LaAu4Ge2 (Cmmm)
functional: r²SCAN
net magnetization: 0.00 μB/atom

BaSi(PO4)2 (C2/m)
functional: r²SCAN
net magnetization: 0.00 μB/atom

Sn5Te6 (C2/m)
functional: r²SCAN+rVV10
net magnetization: 0.00 μB/atom

SrCuSn2 (Cmcm)
functional: r²SCAN+rVV10
net magnetization: 0.00 μB/atom

Cu3InO6 (R-3m)
functional: r²SCAN+rVV10
net magnetization: 0.00 μB/atom

B1 YSe
functional: r²SCAN+rVV10
net magnetization: 0.00 μB/atom

La3Ni4P4O2 (I4/mmm)
functional: GGA-PBEsol
net magnetization: 0.00 μB/atom

SiBr3F (Pnma)
functional: r²SCAN
net magnetization: 0.00 μB/atom

CaZrGeO5 (P-1)
functional: PBE0
net magnetization: 0.00 μB/atom

PbMg3Cd8Zn4Te16 (I-4)
functional: HSEsol
net magnetization: 0.00 μB/atom

Tl2SnSe4 (P21/c)
functional: r²SCAN
net magnetization: 0.00 μB/atom

Bi15Zr16SbO56 (R-3m)
functional: r²SCAN
net magnetization: 0.00 μB/atom